[CHGNet 0.3.0 (machine-learned potential)] PbSbNO2 in P4/mmm: mean atomic volume = 13.8 Å^3/atom
[rev-vdW-DF2] TiReS4 in P-3m1, trigonal, under an applied pressure of 4 GPa: mean atomic volume = 17.0 Å^3/atom